DFT results

r2SCAN run on TaNbSe (P4/nmm) finished: G = 41 GPa, Young's modulus of elasticity = 102 GPa